First-principles data

Crystal & Symmetry & Theory & Result \\
\hline
Ca$_{3}$Ce$_{2}$ThP$_{6}$ & C2/m & r2SCAN+rVV10 & hole effective mass at 2° from the c* axis 1.3 m0; effective hole mass at right angles to that direction 1.2 m0 \\
C$_{5}$H$_{7}$Cl$_{2}$N$_{5}$O & Pnma & r2SCAN+rVV10 & hole effective mass along the b axis 1.5 m0 \\
Ca$_{2}$MnIrO$_{6}$ & P2$_{1}$/m & r2SCAN+U & effective mass of holes in the [10$\bar{1}$] direction 0.40 m0; hole effective mass along the b axis 1.9 m0; hole eff. mass (4° from [101]) 3.4 m0 \\
Ce6TiSi2S14 & P3 & r2SCAN & in-plane (ab) hole effective mass 14 m0; hole mass parallel to the c-axis 5.2 m0 \\
ordered BaHf$_{0.5}$Ti$_{0.5}$N$_{2}$ & P4mm & r2SCAN & in-plane (ab) hole effective mass 0.57 m0; hole mass parallel to the c-axis 12 m0 \\
Na$_{2}$Mg$_{2}$(C$_{2}$O$_{4}$)$_{3}$·2H$_{2}$O & P2$_{1}$/c & r2SCAN+rVV10 & hole effective mass along the b axis 3.2 m0; effective mass of holes at 15° to the a-axis 10 m0 \\
PmF$_{3}$ & I4/mmm & r2SCAN & in-plane (ab) hole effective mass 7.7 m0; hole mass parallel to the c-axis 9.3 m0 \\
Ra(BF4)Cl & Pmn21 & r2SCAN & hole effective mass along a 1.4 m0; hole mass parallel to the c-axis 1.8 m0 \\
Cs$_{3}$AuS$_{2}$ & R$\bar{3}$c & r2SCAN+rVV10 & in-plane (ab) hole effective mass 2.6 m0; hole mass parallel to the c-axis 2.6 m0 \\
Na$_{4}$Si$_{2}$S$_{5}$ & P$\bar{1}$ & r2SCAN & effective mass of holes at 8° to the b-axis 0.85 m0; hole effective mass at 15° from the a* axis 9.4 m0; hole effective mass at 5° from the c* axis 28 m0 \\
chlorothiazide form I (C$_{7}$H$_{6}$O$_{4}$N$_{3}$S$_{2}$Cl) & - & r2SCAN+rVV10 & effective mass of holes at 3° to the b-axis 3.7 m0; hole effective mass at 8° from the c* axis 30 m0 \\
RbClO2 & Cmcm & r2SCAN & hole effective mass along a 1.8 m0; hole effective mass along the b axis 2.2 m0; hole mass parallel to the c-axis 2.8 m0 \\